| Formula | Space group | Case | Functional | Remark | Result |
|---|---|---|---|---|---|
| RuFeBaO$_{6}$ | P312 | - | DFT-HSE06 | doubtful | max. atomic spin moment m$_{s}$ 2.769 Bohr magnetons |
| PtNiF$_{6}$ | R$\bar{3}$ | - | DFT-HSE06 | - | max. atomic spin moment m$_{s}$ 1.804 Bohr magnetons |
| GaCe$_{3}$O | Pm$\bar{3}$m | - | PBEsol+SOC | - | max. atomic spin moment m$_{s}$ 0.360 Bohr magnetons; max. abs. orbital moment on a single atom 0.184 Bohr magnetons |
| AgTiF$_{6}$ | P$\bar{1}$ | (001) biaxial strain, ε = +1% | DFT (LDA) | - | max. atomic spin moment m$_{s}$ 0.567 Bohr magnetons |
| Mn$_{2}$SrSb$_{2}$ | P$\bar{3}$m1 | - | DFT-HSE06 | not the ground state; doubtful: it relaxed to a cell whose proportions differ from the given one's by over 8% | max. atomic spin moment m$_{s}$ 4.694 Bohr magnetons |
| TlMoOCl$_{4}$ | C2 | - | r2SCAN+rVV10 | - | max. atomic spin moment m$_{s}$ 0.467 Bohr magnetons |
| NaOsF6 | R-3m | - | PBEsol+SOC | - | max. atomic spin moment m$_{s}$ 2.017 Bohr magnetons; max. abs. orbital moment on a single atom 0.144 Bohr magnetons |
| Fe$_{2}$Sr$_{2}$OSe$_{2}$F$_{2}$ | I4/mmm | external pressure of 4 GPa | DFT-HSE06 | - | max. atomic spin moment m$_{s}$ 3.487 Bohr magnetons |